At the HSE06 (relaxed in HSE06) level, N on O's site in amorphous In-Ga-Zn oxide (In:Ga:Zn = 2:3:1) (at an O site originally bonded to Ga at 1.95 Å, Ga at 2.12 Å, In at 2.13 Å, In at 2.30 Å) (remark: a learned potential made the glass; not checked against measurements, and a related check on crystals missed; the RPA puts such levels lower in energy; one site in one model) shows an E_CBM - E(+1/−1) of 1.02 eV.
At the HISS level, the N_O defect in a-In-Ga-O (In/Ga = 1/1) (site-averaged) (remark: a learned potential made the glass; not checked against measurements, and a related check on crystals missed; a single hole may be bound too weakly) shows an E_CBM - E(+1/0) of 1.16 eV, an E_CBM - E(0/−1) of 1.08 eV, an E(+1/0) - E_VBM of 2.47 eV and an E(0/−1) - E_VBM of 2.55 eV.
According to DD-PBE0, a substitutional nitrogen impurity (N_O) in amorphous In-Ga-Zn-O of composition In:Ga:Zn = 3:1:1 (in place of an O atom that had two Zn neighbors at 1.91 and 1.94 Å and one In neighbor at 2.10 Å) (remark: a learned potential made the glass; not checked against measurements, and a related check on crystals missed; one site in one model; may include the glass's own relaxation; includes a lasting rearrangement of the glass) has an E_CBM - E(+1/−1) of 0.89 eV and an E(+1/−1) - E_VBM of 2.11 eV.
According to HSE06 hybrid DFT, Cl on O's site in amorphous InGaZnO4 (at an O site originally bonded to Ga at 1.93 Å, Zn at 1.95 Å, Ga at 1.97 Å) (remark: a learned potential made the glass; not checked against measurements; one site in one model; includes a lasting rearrangement of the glass) has an E_CBM - E(+1/−1) of -0.99 eV.
According to rev-vdW-DF2, C on B's site beside P on N's site in free-standing monolayer h-BN (remark: the conduction band edge is a weakly bound state; such values missed their lab check) has an E_CBM - E(+1/0) of 2.58 eV and an E_CBM - E(0/−1) of -0.07 eV.
According to HISS, the N_O defect in a-Ga-Zn-O (Ga/Zn = 1/1) (in place of an O atom that had two Ga neighbors at 1.80 and 1.83 Å and one Zn neighbor at 1.95 Å) (remark: a learned potential made the glass; not checked against measurements, and a related check on crystals missed; a single hole may be bound too weakly; one site in one model) has an E_CBM - E(+1/0) of 1.96 eV, an E_CBM - E(0/−1) of 1.06 eV, an E(+1/0) - E_VBM of 1.95 eV and an E(0/−1) - E_VBM of 2.85 eV.
According to DD-PBE0, the N_O defect in a-Ga-Zn-O (Ga/Zn = 1/5) (on O site, pre-defect bond distances to Ga/Zn/Zn = 1.81/1.86/1.92 Å) (remark: a learned potential made the glass; not checked against measurements, and a related check on crystals missed; one site in one model; includes a lasting rearrangement of the glass) has an E_CBM - E(+1/−1) of 0.95 eV and an E(+1/−1) - E_VBM of 2.65 eV.
According to HSE06 hybrid DFT, a substitutional fluorine impurity (F_O) in amorphous In-Ga-Zn-O of composition In:Ga:Zn = 1:1:2 (mean across 4 sites, local environment of the replaced O: 2 × Ga + 1 × Zn) (remark: a learned potential made the glass; not checked against measurements; some of its traps are shallow in r2SCAN, and may ionise in a larger cell) has an E_CBM - E(+1/−1) of -0.66 eV.
At the r2SCAN meta-GGA level, interstitial O in amorphous Ga-Zn-O with an Ga/Zn atomic ratio of 2/1 (at a site where it relaxes in charge state 0 to a peroxide ion, with O–Ga bonds of 2.06 and 2.22 Å on one O and 1.95 and 2.08 Å on the other) (remark: a learned potential made the glass; not checked against measurements, and a related check on crystals missed; the RPA puts such levels lower in energy; one site in one model) shows an E_CBM - E(0/−2) of 1.16 eV.
According to HSE06 (relaxed in HSE06), a substitutional nitrogen impurity (N_O) in amorphous In-Ga-Zn-O of composition In:Ga:Zn = 5:1:6 (on O site, pre-defect bond distances to Ga/In/In = 1.82/2.15/2.16 Å) (remark: a learned potential made the glass; not checked against measurements, and a related check on crystals missed; one site in one model; may include the glass's own relaxation) has an E_CBM - E(+1/0) of 0.10 eV, an E_CBM - E(0/−1) of 0.26 eV, an E(+1/−1) - E_VBM of 2.07 eV, an E(+1/0) - E_VBM of 2.15 eV and an E(0/−1) - E_VBM of 1.99 eV.
At the HISS level, the F_O defect in a-In-Ga-O (In/Ga = 1/5) (at the oxygen site whose three bonds to gallium measured 1.84, 1.90 and 1.98 Å before defect formation) (remark: a learned potential made the glass; not checked against measurements; one site in one model; in a larger cell the conduction band may take its electrons) shows an E_CBM - E(+1/−1) of -0.59 eV.
At the HISS level, interstitial O in amorphous In-Zn-O with an In/Zn atomic ratio of 2/1 (site with a peroxide configuration at q = 0, one O bonded to two In (2.11, 2.23 Å), the other to Zn (1.97 Å) and In (2.20 Å)) (remark: a learned potential made the glass; not checked against measurements, and a related check on crystals missed; one site in one model) shows an E_CBM - E(0/−2) of 0.69 eV and an E(0/−2) - E_VBM of 2.17 eV.
At the r2SCAN meta-GGA level, the N_O defect in a-In-Zn-O (In/Zn = 1/3) (at an O site with original bond lengths of 1.95, 2.00 and 2.03 Å (Zn–O) and 2.05 Å (In–O)) (remark: a learned potential made the glass; not checked against measurements, and a related check on crystals missed; a single hole may be bound too weakly; one site in one model) shows an E_CBM - E(+1/0) of 0.66 eV, an E_CBM - E(0/−1) of 0.49 eV, an E(+1/0) - E_VBM of 0.21 eV and an E(0/−1) - E_VBM of 0.38 eV.
According to DD-PBE0, self-trapped holes (a peroxide at charge +2) in amorphous In-Ga-Zn oxide (In:Ga:Zn = 4:2:3) (on atoms within a few Å of an O site at the top of the valence band, originally bonded to Zn at 1.91 Å, In at 2.11 Å, In at 2.12 Å) (remark: a learned potential made the glass; not checked against measurements, and a related check on crystals missed; one site in one model) has an E_CBM - E(+2/0) of 1.87 eV and an E(+2/0) - E_VBM of 1.19 eV.
At the HISS level, a substitutional fluorine impurity (F_O) in amorphous In-Ga-Zn-O of composition In:Ga:Zn = 10:1:1 (at the oxygen site whose three bonds to indium measured 2.01, 2.12 and 2.14 Å before defect formation) (remark: a learned potential made the glass; not checked against measurements; one site in one model) shows an E_CBM - E(+1/−1) of -0.53 eV.
According to DD-PBE0, interstitial O in amorphous In-Ga-O with an In/Ga atomic ratio of 1/2 (at a site where it relaxes in charge state 0 to a peroxide ion, with O–Ga bonds of 1.90 and 2.05 Å on one O and 1.97 and 2.01 Å on the other) (remark: a learned potential made the glass; not checked against measurements, and a related check on crystals missed; a single hole may be bound too weakly; one site in one model; includes a lasting rearrangement of the glass) has an E_CBM - E(0/−1) of 1.31 eV and an E(0/−1) - E_VBM of 2.77 eV.
According to HISS, the N_O defect in a-Ga-Zn-O (Ga/Zn = 5/1) (at the oxygen site whose three bonds to gallium measured 1.83, 1.86 and 1.93 Å before defect formation) (remark: a learned potential made the glass; not checked against measurements, and a related check on crystals missed; a single hole may be bound too weakly; one site in one model) has an E_CBM - E(+1/0) of 2.31 eV and an E(+1/0) - E_VBM of 2.03 eV.
At the r2SCAN meta-GGA level, H at an interstitial site in amorphous In-Ga-Zn oxide (In:Ga:Zn = 3:1:2 at. ratio) (mean over samples) (remark: a learned potential made the glass; not checked against measurements; the RPA puts such levels lower in energy; some of its traps are shallow in r2SCAN, and may ionise in a larger cell) shows a depth of the thermodynamic transition level ε(+1/-1) below the CBM, using the most stable site for each charge of -1.00 eV.
According to HSE06 hybrid DFT, a substitutional nitrogen impurity (N_O) in amorphous In-Ga-Zn-O of composition In:Ga:Zn = 1:4:1 (at the oxygen site whose three bonds to gallium measured 1.80, 1.81 and 2.03 Å before defect formation) (remark: a learned potential made the glass; not checked against measurements, and a related check on crystals missed; a single hole may be bound too weakly; one site in one model; includes a lasting rearrangement of the glass) has an E_CBM - E(+1/0) of 0.65 eV and an E(+1/0) - E_VBM of 2.16 eV.
According to HSE06 hybrid DFT, O at an interstitial site in amorphous In-Ga-Zn oxide (In:Ga:Zn = 2:1:1 at. ratio) (site with a peroxide configuration at q = 0, O–Ga = 2.05 Å and O–In = 2.49, 2.60 Å on one O, O–In = 2.15, 2.21 Å on the other) (remark: a learned potential made the glass; not checked against measurements, and a related check on crystals missed; the RPA puts such levels lower in energy; one site in one model; includes a lasting rearrangement of the glass) has an E_CBM - E(0/−2) of 0.74 eV.
At the HSE06 hybrid DFT level, O vacancy in amorphous In–Ga–Zn–O with a cation ratio In:Ga:Zn of 2:1:3 (structure 5, 162 atoms per cell) (remark: a learned potential made the glass; not checked against measurements; the RPA puts such levels lower in energy) shows a depth of the thermodynamic transition level ε(+2/0) below the CBM, using the most stable site for each charge of -0.30 eV.
According to HSE06 hybrid DFT, a substitutional nitrogen impurity (N_O) in amorphous In-Ga-Zn-O of composition In:Ga:Zn = 5:1:3 (O site, d(O–Zn) = 1.91, 1.98 Å and d(O–In) = 2.16, 2.23 Å in the pristine structure) (remark: a learned potential made the glass; not checked against measurements, and a related check on crystals missed; a single hole may be bound too weakly; one site in one model) has an E_CBM - E(+1/0) of 0.51 eV, an E_CBM - E(0/−1) of 1.16 eV, an E(+1/0) - E_VBM of 1.55 eV and an E(0/−1) - E_VBM of 0.90 eV.
At the r2SCAN meta-GGA level, N on O's site in amorphous In-Zn oxide (In:Zn = 1:1) (at an O site originally bonded to Zn at 1.87 Å, Zn at 1.95 Å, In at 2.03 Å) (remark: a learned potential made the glass; not checked against measurements, and a related check on crystals missed; the RPA puts such levels lower in energy; one site in one model) shows an E_CBM - E(+1/−1) of 0.29 eV.
At the HISS level, a substitutional nitrogen impurity (N_O) in amorphous In-Ga-Zn-O of composition In:Ga:Zn = 1:3:2 (in place of an O atom that had two Ga neighbors at 1.82 and 1.83 Å and one Zn neighbor at 1.99 Å) (remark: a learned potential made the glass; not checked against measurements, and a related check on crystals missed; a single hole may be bound too weakly; one site in one model) shows an E_CBM - E(+1/0) of 1.93 eV, an E_CBM - E(0/−1) of 1.51 eV, an E(+1/0) - E_VBM of 1.90 eV and an E(0/−1) - E_VBM of 2.32 eV.